Calculated properties

| Crystal | System | Theory | IP [eV] |
|---|---|---|---|
| argutite (GeO2) | (1 0 0) slab, 6.6 Å film | DFT-LDA | 8.75 |